Computed values

Crystal  Space group  Functional  Energy of formation [eV/atom]
HfZrSi  Fmmm, #69  r2SCAN meta-GGA  -0.8
Ta4CN  C2/m, #12  r²SCAN+rVV10  -0.9
Ti3AlN  Pm-3m  r2SCAN meta-GGA  -1.0
Mn2FeB2  I-4m2  r2SCAN meta-GGA  -0.3
LaYScAlO6  P21  r2SCAN meta-GGA  -3.7
Zr18Mo8B3  C2/m, #12  r2SCAN meta-GGA  -0.1
Ta5(NH2)N8  C2/m  r2SCAN meta-GGA  -1.1
ScNi6In6  P6/mmm, #191  r2SCAN meta-GGA  -0.2
HfTi2In  P4/mmm, #123  r2SCAN meta-GGA  -0.2
Sc2AlO  P63/mmc, #194  r2SCAN meta-GGA  -1.8
IrPtBe4  F222, #22  r2SCAN meta-GGA  -0.6
Sn2Nb2O7  C2/m, #12  r2SCAN meta-GGA  -2.3
Mg2Ir2B  Immm, #71  r2SCAN meta-GGA  -0.6
YZr4N2  R-3m, #166  r2SCAN meta-GGA  -1.1
Ta8CoSi3  P422, #89  r2SCAN meta-GGA  -0.5
TaRu4Al3  Im-3m, #229  r2SCAN meta-GGA  -0.8
Ta5C4N  I4/m, #87  r2SCAN meta-GGA  -0.8
V4Ga2C  Fd-3m, #227  r2SCAN meta-GGA  -0.4
inverse spinel Mg2SnO4  Imma  r2SCAN meta-GGA  -2.5
V4N  P3121, #152  r2SCAN meta-GGA  -0.6
RbScSiO4  I-4, #82  r2SCAN meta-GGA  -3.1
Ca2MgMn2As2O2  I4/mmm, #139  r2SCAN meta-GGA  -1.8
Y3Pa4C10  I4/mmm, #139  r2SCAN meta-GGA  -0.5
Mg4HgAl2Te4Se4  I-4m2, #119  r²SCAN+rVV10  -0.9
WMo3Si8  P4/mmm, #123  r2SCAN meta-GGA  -0.4